Relaxed structures from a DFT study of Mn substituting for Al at the Σ5 (210)[001] symmetric tilt grain boundary in CsCl-type RuAl

They can include metastable forms and reference structures, such as a clean host or a free molecule. Learned potentials proposed many of the starting structures, and made any amorphous part.

A slab (Al101MnRu102, net moment 5.2 μB), relaxed in r2SCAN with the first 36 atoms held:
204
Lattice="8.9491 0 0 0 13.3405 0 0 0 34.93" pbc="T T F"
Al 1.495 3.651 14.6
Al 4.478 3.651 14.6
Al 7.461 3.651 14.6
Ru 0.003 8.196 14.879
Ru 2.986 8.196 14.879
Ru 5.969 8.196 14.879
Ru 0.003 1.522 14.97
Ru 2.986 1.522 14.97
Ru 5.969 1.522 14.97
Al 1.495 12.817 15.51
Al 4.478 12.817 15.51
Al 7.461 12.817 15.51
Ru 1.495 6.225 15.707
Ru 4.478 6.225 15.707
Ru 7.461 6.225 15.707
Ru 0.003 10.901 16.637
Ru 2.986 10.901 16.637
Ru 5.969 10.901 16.637
Al 1.495 8.833 16.731
Al 4.478 8.833 16.731
Al 7.461 8.833 16.731
Al 1.495 2.046 16.805
Al 4.478 2.046 16.805
Al 7.461 2.046 16.805
Ru 0.003 4.036 16.999
Ru 2.986 4.036 16.999
Ru 5.969 4.036 16.999
Al 1.495 5.83 18.106
Al 4.478 5.83 18.106
Al 7.461 5.83 18.106
Al 1.495 12.474 18.094
Al 4.478 12.474 18.094
Al 7.461 12.474 18.094
Ru 0.003 7.904 18.471
Ru 2.986 7.904 18.471
Ru 5.969 7.904 18.471
Al 1.494 0.699 6.54
Al 4.478 0.699 6.54
Al 7.461 0.699 6.54
Al 1.495 7.336 6.501
Al 4.478 7.336 6.501
Al 7.461 7.336 6.501
Ru 0.003 5.449 7.019
Ru 2.986 5.449 7.019
Ru 5.969 5.449 7.019
Ru 0.003 12.149 7.021
Ru 2.986 12.149 7.021
Ru 5.969 12.149 7.021
Al 1.495 3.527 7.737
Al 4.478 3.527 7.737
Al 7.461 3.527 7.737
Al 1.495 10.203 7.707
Al 4.478 10.203 7.707
Al 7.461 10.203 7.707
Ru 0.003 1.567 8.327
Ru 2.986 1.567 8.327
Ru 5.969 1.567 8.327
Ru 0.003 8.224 8.272
Ru 2.986 8.224 8.272
Ru 5.969 8.224 8.272
Al 1.495 6.177 9.002
Al 4.478 6.177 9.002
Al 7.461 6.177 9.002
Al 1.495 12.86 9.025
Al 4.478 12.86 9.025
Al 7.461 12.86 9.025
Ru 0.003 4.186 9.704
Ru 2.986 4.186 9.704
Ru 5.969 4.186 9.703
Ru 0.003 10.868 9.675
Ru 2.986 10.868 9.675
Ru 5.969 10.868 9.675
Al 1.495 8.878 10.322
Al 4.478 8.878 10.322
Al 7.461 8.878 10.322
Al 1.495 2.233 10.421
Al 4.478 2.233 10.421
Al 7.461 2.233 10.421
Ru 0.003 0.225 11
Ru 2.986 0.225 11
Ru 5.97 0.225 11
Ru 0.004 6.862 10.974
Ru 2.986 6.862 10.974
Ru 5.97 6.862 10.974
Al 1.495 4.877 11.65
Al 4.478 4.878 11.65
Al 7.461 4.878 11.65
Al 1.495 11.549 11.64
Al 4.478 11.549 11.64
Al 7.461 11.549 11.64
Ru 0.004 9.561 12.336
Ru 2.986 9.561 12.336
Ru 5.97 9.561 12.336
Ru 0.004 2.963 12.469
Ru 2.987 2.963 12.469
Ru 5.97 2.963 12.469
Al 1.495 7.555 12.891
Al 4.478 7.555 12.891
Al 7.461 7.555 12.891
Al 1.495 0.892 12.957
Al 4.478 0.892 12.957
Al 7.461 0.892 12.957
Ru 0.003 12.207 13.645
Ru 2.986 12.207 13.645
Ru 5.969 12.207 13.644
Ru 0.004 5.592 13.73
Ru 2.986 5.592 13.73
Ru 5.97 5.592 13.73
Al 1.495 10.282 14.361
Al 4.478 10.282 14.361
Al 7.461 10.282 14.361
Ru 0.003 1.187 18.534
Ru 2.986 1.187 18.534
Ru 5.969 1.187 18.534
Al 1.495 3.241 19.198
Al 4.477 3.24 19.198
Al 7.461 3.24 19.198
Al 1.495 9.863 19.255
Al 4.478 9.864 19.253
Al 7.46 9.864 19.253
Ru 0.004 5.191 19.943
Ru 2.986 5.191 19.943
Ru 5.97 5.19 19.942
Ru 0.004 11.815 19.918
Ru 2.986 11.815 19.918
Ru 5.97 11.815 19.918
Al 1.495 0.505 20.578
Al 4.478 0.504 20.578
Al 7.461 0.504 20.578
Al 1.495 7.21 20.565
Al 4.478 7.209 20.564
Al 7.461 7.209 20.564
Ru 0.003 2.507 21.189
Ru 2.987 2.507 21.189
Ru 5.97 2.506 21.189
Ru 0.001 9.168 21.227
Ru 2.989 9.169 21.227
Ru 5.97 9.169 21.229
Al 1.495 4.489 21.915
Al 4.478 4.489 21.911
Al 7.46 4.489 21.911
Al 1.495 11.143 21.946
Al 4.479 11.145 21.946
Al 7.461 11.145 21.946
Ru 0.002 6.516 22.579
Ru 2.988 6.516 22.579
Ru 5.97 6.514 22.575
Ru 0.004 13.148 22.567
Ru 2.985 13.148 22.567
Ru 5.969 13.146 22.566
Al 1.495 1.827 23.179
Al 4.482 1.825 23.182
Al 7.457 1.825 23.182
Al 1.495 8.498 23.216
Al 4.486 8.495 23.229
Al 7.453 8.495 23.23
Ru 2.991 3.821 23.887
Ru 5.97 3.825 23.885
Ru 8.947 3.821 23.887
Ru 0.004 10.451 23.941
Ru 2.987 10.451 23.941
Ru 5.97 10.455 23.944
Al 1.495 5.821 24.509
Al 4.484 5.831 24.517
Al 7.455 5.831 24.517
Al 1.495 12.466 24.571
Al 4.479 12.464 24.569
Al 7.461 12.464 24.568
Ru 0 1.125 25.172
Ru 2.991 1.125 25.171
Ru 5.97 1.118 25.177
Ru 0.011 7.795 25.35
Ru 2.981 7.795 25.35
Ru 5.97 7.79 25.384
Al 1.495 3.069 25.813
Al 4.498 3.078 25.831
Al 7.442 3.078 25.831
Al 1.496 9.874 25.919
Al 4.477 9.857 25.923
Al 7.463 9.857 25.923
Ru 0.024 5.089 26.499
Ru 2.966 5.089 26.498
Ru 5.97 5.139 26.513
Ru 0 11.907 26.661
Ru 2.993 11.907 26.661
Ru 5.971 11.897 26.663
Al 1.496 0.562 27.165
Al 4.485 0.566 27.188
Al 7.456 0.566 27.188
Ru 1.496 7.084 27.301
Ru 4.404 7.079 27.337
Ru 7.535 7.08 27.337
Ru 0.02 2.563 27.822
Ru 2.972 2.563 27.822
Ru 5.97 2.558 27.865
Ru 0.02 9.133 27.891
Ru 2.973 9.133 27.891
Ru 5.97 9.079 27.876
Al 4.465 4.497 28.407
Al 7.475 4.496 28.408
Al 4.488 11.035 28.426
Al 7.453 11.034 28.426
Al 1.496 11.072 28.432
Mn 1.496 4.57 28.512

A slab (Al101MnRu102, net moment 3.8 μB), relaxed in r2SCAN with the first 36 atoms held:
204
Lattice="8.9491 0 0 0 13.3405 0 0 0 34.93" pbc="T T F"
Al 1.495 3.651 14.6
Al 4.478 3.651 14.6
Al 7.461 3.651 14.6
Ru 0.003 8.196 14.879
Ru 2.986 8.196 14.879
Ru 5.969 8.196 14.879
Ru 0.003 1.522 14.97
Ru 2.986 1.522 14.97
Ru 5.969 1.522 14.97
Al 1.495 12.817 15.51
Al 4.478 12.817 15.51
Al 7.461 12.817 15.51
Ru 1.495 6.225 15.707
Ru 4.478 6.225 15.707
Ru 7.461 6.225 15.707
Ru 0.003 10.901 16.637
Ru 2.986 10.901 16.637
Ru 5.969 10.901 16.637
Al 1.495 8.833 16.731
Al 4.478 8.833 16.731
Al 7.461 8.833 16.731
Al 1.495 2.046 16.805
Al 4.478 2.046 16.805
Al 7.461 2.046 16.805
Ru 0.003 4.036 16.999
Ru 2.986 4.036 16.999
Ru 5.969 4.036 16.999
Al 1.495 5.83 18.106
Al 4.478 5.83 18.106
Al 7.461 5.83 18.106
Al 1.495 12.474 18.094
Al 4.478 12.474 18.094
Al 7.461 12.474 18.094
Ru 0.003 7.904 18.471
Ru 2.986 7.904 18.471
Ru 5.969 7.904 18.471
Al 1.494 0.736 6.547
Al 4.476 0.693 6.542
Al 7.463 0.693 6.543
Al 1.495 7.356 6.5
Al 4.481 7.35 6.498
Al 7.457 7.351 6.499
Ru 0.011 5.465 7.043
Ru 2.978 5.465 7.044
Ru 5.969 5.452 7.01
Ru 5.969 12.145 7.017
Ru 0.017 12.162 7.03
Ru 2.972 12.163 7.029
Mn 1.495 3.499 7.712
Al 4.469 3.516 7.703
Al 7.47 3.516 7.704
Al 1.495 10.206 7.717
Al 4.468 10.215 7.71
Al 7.47 10.214 7.709
Ru 5.969 1.563 8.322
Ru 0.003 8.228 8.274
Ru 2.987 8.228 8.275
Ru 5.969 8.239 8.265
Ru 2.994 1.554 8.354
Ru 8.944 1.554 8.354
Al 1.495 6.194 9.009
Al 4.495 6.19 9.005
Al 7.444 6.19 9.005
Al 4.492 12.84 9.032
Al 7.447 12.841 9.032
Al 1.495 12.854 9.035
Ru 0.009 4.184 9.657
Ru 2.98 4.183 9.657
Ru 5.969 4.184 9.686
Ru 0.004 10.866 9.682
Ru 2.986 10.866 9.683
Ru 5.97 10.856 9.682
Al 1.495 8.876 10.329
Al 4.473 8.874 10.326
Al 7.466 8.874 10.326
Al 1.494 2.234 10.43
Al 4.486 2.237 10.426
Al 7.453 2.237 10.426
Ru 0.004 0.227 11.001
Ru 2.986 0.227 11.001
Ru 5.969 0.225 11.003
Ru 0 6.851 10.974
Ru 2.989 6.851 10.975
Ru 5.97 6.865 10.979
Al 1.495 4.871 11.636
Al 4.489 4.876 11.649
Al 7.45 4.875 11.649
Al 1.495 11.548 11.646
Al 4.479 11.549 11.645
Al 7.46 11.549 11.645
Ru 0.004 9.558 12.339
Ru 2.986 9.559 12.339
Ru 5.969 9.559 12.337
Ru 0.001 2.967 12.46
Ru 2.989 2.967 12.46
Ru 5.97 2.961 12.469
Al 1.495 7.553 12.89
Al 4.477 7.555 12.894
Al 7.462 7.555 12.894
Al 1.495 0.895 12.961
Al 4.477 0.893 12.959
Al 7.462 0.893 12.959
Ru 0.003 12.207 13.645
Ru 2.986 12.207 13.645
Ru 5.969 12.207 13.646
Ru 0.004 5.59 13.726
Ru 2.986 5.59 13.726
Ru 5.97 5.592 13.73
Al 1.495 10.282 14.363
Al 4.478 10.282 14.362
Al 7.461 10.282 14.362
Ru 0.003 1.187 18.533
Ru 2.986 1.187 18.533
Ru 5.969 1.187 18.533
Al 1.495 3.24 19.197
Al 4.478 3.24 19.197
Al 7.461 3.24 19.197
Al 1.495 9.862 19.256
Al 4.478 9.863 19.254
Al 7.46 9.863 19.254
Ru 0.004 5.19 19.944
Ru 2.987 5.19 19.944
Ru 5.97 5.19 19.943
Ru 0.004 11.814 19.919
Ru 2.987 11.813 19.919
Ru 5.97 11.814 19.918
Al 1.495 0.504 20.577
Al 4.478 0.504 20.577
Al 7.461 0.504 20.577
Al 1.495 7.21 20.564
Al 4.478 7.21 20.562
Al 7.461 7.21 20.562
Ru 0.004 2.505 21.188
Ru 2.986 2.505 21.188
Ru 5.97 2.506 21.188
Ru 0.002 9.168 21.229
Ru 2.989 9.168 21.229
Ru 5.97 9.168 21.23
Al 1.495 4.488 21.915
Al 4.479 4.487 21.914
Al 7.46 4.487 21.914
Al 1.495 11.144 21.946
Al 4.479 11.144 21.946
Al 7.461 11.144 21.946
Ru 0.002 6.516 22.576
Ru 2.988 6.516 22.576
Ru 5.97 6.516 22.573
Ru 0.004 13.147 22.566
Ru 2.986 13.147 22.566
Ru 5.97 13.147 22.566
Al 1.495 1.827 23.182
Al 4.48 1.826 23.181
Al 7.459 1.826 23.181
Al 1.495 8.497 23.22
Al 4.483 8.495 23.232
Al 7.456 8.494 23.232
Ru 0.001 3.82 23.885
Ru 2.989 3.82 23.885
Ru 5.969 3.822 23.887
Ru 0.004 10.452 23.941
Ru 2.987 10.452 23.941
Ru 5.97 10.454 23.944
Al 1.495 5.826 24.503
Al 4.483 5.83 24.51
Al 7.457 5.831 24.51
Al 1.495 12.465 24.57
Al 4.479 12.463 24.568
Al 7.461 12.463 24.568
Ru 0.001 1.12 25.169
Ru 2.99 1.12 25.169
Ru 5.97 1.117 25.172
Ru 0.014 7.796 25.363
Ru 2.978 7.796 25.363
Ru 5.97 7.791 25.382
Al 1.496 3.06 25.827
Al 4.489 3.071 25.835
Al 7.451 3.071 25.835
Al 1.496 9.876 25.921
Al 4.478 9.861 25.924
Al 7.463 9.861 25.924
Ru 0.008 5.102 26.472
Ru 2.983 5.102 26.472
Ru 5.97 5.135 26.499
Ru 0.001 11.909 26.661
Ru 2.992 11.91 26.661
Ru 5.971 11.902 26.663
Al 1.496 0.566 27.178
Al 4.482 0.568 27.184
Al 7.459 0.568 27.184
Ru 1.495 7.077 27.326
Ru 4.42 7.083 27.335
Ru 7.521 7.083 27.335
Ru 0.005 2.544 27.847
Ru 2.987 2.543 27.848
Ru 5.97 2.545 27.859
Ru 0.022 9.133 27.89
Ru 2.971 9.133 27.889
Ru 5.971 9.09 27.878
Al 1.496 4.472 28.374
Al 4.473 4.475 28.382
Al 7.469 4.475 28.381
Al 4.485 11.037 28.425
Al 7.456 11.037 28.425
Al 1.496 11.071 28.432

A slab (Al101MnRu102, net moment 5.4 μB), relaxed in r2SCAN with the first 36 atoms held:
204
Lattice="8.9491 0 0 0 13.3405 0 0 0 34.93" pbc="T T F"
Al 1.495 3.651 14.6
Al 4.478 3.651 14.6
Al 7.461 3.651 14.6
Ru 0.003 8.196 14.879
Ru 2.986 8.196 14.879
Ru 5.969 8.196 14.879
Ru 0.003 1.522 14.97
Ru 2.986 1.522 14.97
Ru 5.969 1.522 14.97
Al 1.495 12.817 15.51
Al 4.478 12.817 15.51
Al 7.461 12.817 15.51
Ru 1.495 6.225 15.707
Ru 4.478 6.225 15.707
Ru 7.461 6.225 15.707
Ru 0.003 10.901 16.637
Ru 2.986 10.901 16.637
Ru 5.969 10.901 16.637
Al 1.495 8.833 16.731
Al 4.478 8.833 16.731
Al 7.461 8.833 16.731
Al 1.495 2.046 16.805
Al 4.478 2.046 16.805
Al 7.461 2.046 16.805
Ru 0.003 4.036 16.999
Ru 2.986 4.036 16.999
Ru 5.969 4.036 16.999
Al 1.495 5.83 18.106
Al 4.478 5.83 18.106
Al 7.461 5.83 18.106
Al 1.495 12.474 18.094
Al 4.478 12.474 18.094
Al 7.461 12.474 18.094
Ru 0.003 7.904 18.471
Ru 2.986 7.904 18.471
Ru 5.969 7.904 18.471
Mn 1.495 0.825 6.391
Al 4.469 0.714 6.526
Al 7.469 0.714 6.526
Al 1.495 7.337 6.499
Al 4.48 7.329 6.499
Al 7.459 7.328 6.499
Ru 0.007 5.446 7.018
Ru 2.982 5.447 7.018
Ru 5.969 5.44 7.019
Ru 0.03 12.176 7.049
Ru 2.958 12.176 7.049
Ru 5.969 12.163 7.011
Al 1.495 3.516 7.733
Al 4.472 3.521 7.737
Al 7.466 3.521 7.737
Al 1.495 10.195 7.715
Al 4.478 10.207 7.699
Al 7.461 10.207 7.698
Ru 0.002 1.555 8.332
Ru 2.987 1.555 8.332
Ru 5.969 1.57 8.331
Ru 0.001 8.222 8.269
Ru 2.989 8.222 8.269
Ru 5.969 8.223 8.269
Al 1.495 6.174 9.001
Al 4.476 6.174 9
Al 7.462 6.173 9
Al 1.494 12.886 9.026
Al 4.493 12.861 9.03
Al 7.446 12.861 9.03
Ru 0.004 4.177 9.702
Ru 2.986 4.177 9.702
Ru 5.969 4.184 9.7
Ru 0.006 10.876 9.668
Ru 2.983 10.876 9.668
Ru 5.969 10.863 9.669
Al 1.495 8.876 10.317
Al 4.475 8.879 10.319
Al 7.464 8.879 10.319
Al 1.495 2.229 10.428
Al 4.482 2.234 10.431
Al 7.456 2.234 10.43
Ru 0.002 0.224 11.001
Ru 2.988 0.224 11.001
Ru 5.97 0.225 11.006
Ru 0.003 6.86 10.973
Ru 2.987 6.86 10.973
Ru 5.97 6.863 10.971
Al 1.495 4.876 11.649
Al 4.48 4.877 11.649
Al 7.459 4.877 11.649
Al 1.495 11.549 11.643
Al 4.479 11.546 11.639
Al 7.46 11.546 11.639
Ru 0.005 9.56 12.333
Ru 2.984 9.56 12.333
Ru 5.97 9.559 12.333
Ru 0.004 2.963 12.47
Ru 2.987 2.963 12.47
Ru 5.97 2.963 12.472
Al 1.495 7.554 12.889
Al 4.478 7.556 12.889
Al 7.461 7.556 12.889
Al 1.495 0.892 12.959
Al 4.477 0.892 12.96
Al 7.462 0.892 12.961
Ru 0.003 12.206 13.645
Ru 2.987 12.206 13.645
Ru 5.969 12.206 13.644
Ru 0.003 5.593 13.729
Ru 2.987 5.593 13.729
Ru 5.969 5.593 13.73
Al 1.495 10.282 14.36
Al 4.479 10.282 14.359
Al 7.46 10.282 14.359
Ru 0.003 1.187 18.533
Ru 2.986 1.187 18.533
Ru 5.969 1.187 18.533
Al 1.495 3.24 19.198
Al 4.478 3.24 19.198
Al 7.461 3.24 19.197
Al 1.495 9.863 19.255
Al 4.478 9.864 19.253
Al 7.46 9.864 19.253
Ru 0.004 5.191 19.944
Ru 2.987 5.19 19.944
Ru 5.97 5.19 19.943
Ru 0.004 11.814 19.918
Ru 2.987 11.814 19.919
Ru 5.97 11.814 19.918
Al 1.495 0.504 20.577
Al 4.478 0.504 20.577
Al 7.461 0.504 20.577
Al 1.495 7.21 20.563
Al 4.478 7.21 20.562
Al 7.461 7.21 20.562
Ru 0.003 2.505 21.188
Ru 2.986 2.505 21.188
Ru 5.97 2.506 21.188
Ru 0.002 9.168 21.229
Ru 2.989 9.168 21.229
Ru 5.97 9.168 21.23
Al 1.495 4.488 21.914
Al 4.479 4.487 21.914
Al 7.46 4.487 21.914
Al 1.495 11.144 21.945
Al 4.479 11.144 21.946
Al 7.461 11.144 21.946
Ru 0.002 6.516 22.576
Ru 2.988 6.516 22.575
Ru 5.97 6.516 22.573
Ru 0.004 13.147 22.566
Ru 2.986 13.147 22.566
Ru 5.97 13.147 22.566
Al 1.495 1.827 23.182
Al 4.48 1.826 23.181
Al 7.459 1.827 23.181
Al 1.496 8.498 23.22
Al 4.483 8.495 23.232
Al 7.457 8.495 23.232
Ru 0.001 3.82 23.885
Ru 2.988 3.82 23.885
Ru 5.969 3.822 23.887
Ru 0.003 10.452 23.941
Ru 2.987 10.452 23.941
Ru 5.97 10.454 23.944
Al 1.496 5.826 24.502
Al 4.482 5.831 24.51
Al 7.457 5.831 24.51
Al 1.495 12.466 24.57
Al 4.479 12.463 24.568
Al 7.461 12.463 24.568
Ru 0.001 1.121 25.17
Ru 2.99 1.12 25.17
Ru 5.97 1.118 25.172
Ru 0.014 7.796 25.362
Ru 2.977 7.796 25.363
Ru 5.971 7.791 25.382
Al 1.496 3.06 25.828
Al 4.488 3.072 25.835
Al 7.451 3.071 25.834
Al 1.496 9.877 25.921
Al 4.478 9.861 25.924
Al 7.463 9.862 25.924
Ru 0.008 5.102 26.471
Ru 2.983 5.104 26.472
Ru 5.97 5.135 26.498
Ru 0.001 11.91 26.662
Ru 2.992 11.91 26.662
Ru 5.971 11.903 26.663
Al 1.496 0.567 27.178
Al 4.482 0.569 27.184
Al 7.459 0.569 27.184
Ru 1.492 7.078 27.326
Ru 4.421 7.084 27.335
Ru 7.522 7.084 27.335
Ru 0.005 2.545 27.848
Ru 2.987 2.545 27.848
Ru 5.97 2.547 27.858
Ru 0.021 9.134 27.889
Ru 2.971 9.132 27.889
Ru 5.971 9.09 27.878
Al 1.496 4.474 28.375
Al 4.473 4.477 28.381
Al 7.468 4.476 28.381
Al 4.485 11.037 28.425
Al 7.456 11.037 28.426
Al 1.496 11.071 28.432

A slab (Al101MnRu102, net moment 3.6 μB), relaxed in r2SCAN with the first 36 atoms held:
204
Lattice="8.9491 0 0 0 13.3405 0 0 0 34.93" pbc="T T F"
Al 1.495 3.651 14.6
Al 4.478 3.651 14.6
Al 7.461 3.651 14.6
Ru 0.003 8.196 14.879
Ru 2.986 8.196 14.879
Ru 5.969 8.196 14.879
Ru 0.003 1.522 14.97
Ru 2.986 1.522 14.97
Ru 5.969 1.522 14.97
Al 1.495 12.817 15.51
Al 4.478 12.817 15.51
Al 7.461 12.817 15.51
Ru 1.495 6.225 15.707
Ru 4.478 6.225 15.707
Ru 7.461 6.225 15.707
Ru 0.003 10.901 16.637
Ru 2.986 10.901 16.637
Ru 5.969 10.901 16.637
Al 1.495 8.833 16.731
Al 4.478 8.833 16.731
Al 7.461 8.833 16.731
Al 1.495 2.046 16.805
Al 4.478 2.046 16.805
Al 7.461 2.046 16.805
Ru 0.003 4.036 16.999
Ru 2.986 4.036 16.999
Ru 5.969 4.036 16.999
Al 1.495 5.83 18.106
Al 4.478 5.83 18.106
Al 7.461 5.83 18.106
Al 1.495 12.474 18.094
Al 4.478 12.474 18.094
Al 7.461 12.474 18.094
Ru 0.003 7.904 18.471
Ru 2.986 7.904 18.471
Ru 5.969 7.904 18.471
Al 1.494 0.699 6.54
Al 4.478 0.699 6.54
Al 7.461 0.699 6.54
Al 1.495 7.336 6.501
Al 4.478 7.336 6.501
Al 7.461 7.336 6.501
Ru 0.003 5.449 7.019
Ru 2.986 5.449 7.019
Ru 5.969 5.449 7.019
Ru 0.003 12.149 7.021
Ru 2.986 12.149 7.021
Ru 5.969 12.149 7.021
Al 1.495 3.527 7.738
Al 4.478 3.527 7.738
Al 7.461 3.527 7.738
Al 1.495 10.203 7.707
Al 4.478 10.203 7.707
Al 7.461 10.203 7.707
Ru 0.003 1.567 8.327
Ru 2.986 1.567 8.327
Ru 5.969 1.567 8.327
Ru 0.003 8.224 8.272
Ru 2.986 8.224 8.272
Ru 5.969 8.224 8.272
Al 1.495 6.177 9.002
Al 4.478 6.177 9.002
Al 7.461 6.177 9.002
Al 1.495 12.86 9.025
Al 4.478 12.86 9.025
Al 7.461 12.86 9.025
Ru 0.003 4.186 9.704
Ru 2.986 4.186 9.704
Ru 5.969 4.186 9.704
Ru 0.003 10.868 9.675
Ru 2.986 10.868 9.675
Ru 5.969 10.868 9.675
Al 1.495 8.877 10.322
Al 4.478 8.877 10.322
Al 7.461 8.877 10.322
Al 1.495 2.233 10.421
Al 4.478 2.233 10.421
Al 7.461 2.233 10.421
Ru 0.003 0.225 11
Ru 2.986 0.225 11
Ru 5.97 0.225 11
Ru 0.004 6.862 10.974
Ru 2.986 6.862 10.974
Ru 5.97 6.862 10.974
Al 1.495 11.549 11.641
Al 4.478 11.549 11.641
Al 7.461 11.549 11.641
Al 1.495 4.877 11.65
Al 4.478 4.877 11.65
Al 7.461 4.877 11.65
Ru 0.004 9.561 12.336
Ru 2.986 9.561 12.336
Ru 5.97 9.561 12.336
Ru 0.004 2.963 12.469
Ru 2.987 2.963 12.469
Ru 5.97 2.963 12.469
Al 1.495 7.555 12.891
Al 4.478 7.555 12.891
Al 7.461 7.555 12.891
Al 1.495 0.892 12.957
Al 4.478 0.892 12.957
Al 7.461 0.892 12.957
Ru 0.003 12.207 13.645
Ru 2.986 12.207 13.645
Ru 5.969 12.207 13.645
Ru 0.003 5.592 13.73
Ru 2.986 5.592 13.73
Ru 5.97 5.592 13.73
Al 1.495 10.282 14.361
Al 4.478 10.282 14.361
Al 7.461 10.282 14.361
Ru 0.004 1.187 18.534
Ru 2.986 1.187 18.534
Ru 5.969 1.186 18.534
Al 1.495 3.237 19.2
Al 4.475 3.238 19.198
Al 7.463 3.238 19.198
Al 1.495 9.863 19.257
Al 4.478 9.864 19.253
Al 7.461 9.864 19.253
Ru 0.004 5.189 19.942
Ru 2.986 5.189 19.942
Ru 5.97 5.188 19.941
Ru 0.004 11.815 19.919
Ru 2.986 11.815 19.92
Ru 5.97 11.813 19.917
Al 1.495 0.501 20.582
Al 4.476 0.502 20.579
Al 7.462 0.502 20.579
Al 1.495 7.209 20.562
Al 4.478 7.209 20.562
Al 7.461 7.209 20.562
Ru 0.005 2.501 21.194
Ru 2.985 2.501 21.194
Ru 5.969 2.504 21.185
Ru 0 9.168 21.228
Ru 2.99 9.168 21.228
Ru 5.97 9.168 21.229
Al 1.495 4.484 21.916
Al 4.478 4.486 21.91
Al 7.461 4.486 21.91
Al 1.495 11.144 21.944
Al 4.477 11.145 21.944
Al 7.463 11.145 21.944
Ru 0.002 6.512 22.573
Ru 2.987 6.513 22.573
Ru 5.969 6.514 22.571
Ru 5.969 13.143 22.564
Ru 0.003 13.151 22.578
Ru 2.987 13.151 22.578
Al 1.495 1.819 23.195
Al 4.49 1.822 23.182
Al 7.448 1.821 23.182
Al 1.495 8.496 23.215
Al 4.484 8.492 23.231
Al 7.455 8.492 23.231
Ru 2.993 3.808 23.885
Ru 5.969 3.821 23.88
Ru 8.945 3.807 23.885
Ru 0.002 10.451 23.941
Ru 2.988 10.451 23.941
Ru 5.97 10.454 23.94
Al 1.495 5.819 24.496
Al 4.481 5.826 24.505
Al 7.457 5.826 24.505
Al 1.495 12.462 24.566
Al 4.484 12.466 24.563
Al 7.455 12.466 24.562
Ru 0.008 1.117 25.219
Ru 2.982 1.117 25.219
Ru 5.97 1.112 25.19
Ru 0.016 7.79 25.356
Ru 2.975 7.79 25.356
Ru 5.97 7.779 25.38
Al 1.495 3.071 25.818
Al 4.51 3.08 25.831
Al 7.43 3.08 25.831
Al 4.49 9.841 25.916
Al 7.45 9.841 25.917
Al 1.496 9.866 25.912
Ru 0.007 5.101 26.468
Ru 2.983 5.101 26.468
Ru 5.969 5.143 26.498
Ru 2.999 11.892 26.637
Ru 8.942 11.892 26.636
Ru 5.971 11.899 26.668
Mn 1.495 0.541 27.218
Al 4.473 0.56 27.215
Al 7.468 0.559 27.215
Ru 1.496 7.079 27.323
Ru 4.405 7.087 27.337
Ru 7.534 7.088 27.337
Ru 0.007 2.567 27.825
Ru 2.983 2.567 27.824
Ru 5.97 2.549 27.874
Ru 0.028 9.143 27.881
Ru 2.963 9.143 27.881
Ru 5.97 9.081 27.88
Al 1.495 4.499 28.376
Al 4.482 4.502 28.386
Al 7.457 4.503 28.385
Al 4.485 11.029 28.423
Al 7.456 11.029 28.423
Al 1.495 11.099 28.426
